First-principles data

* electron-impact fragmentation of ReOCl$_{2}$ gas into the cation ReOCl⁺ and the atomic anion Cl⁻: CCSD(T)//ωB97X-D3(BJ) (remark: not checked against measurements; some of this molecule's thresholds have a large triples correction) thermochemical reaction threshold ΔE(0 K) 9.70 eV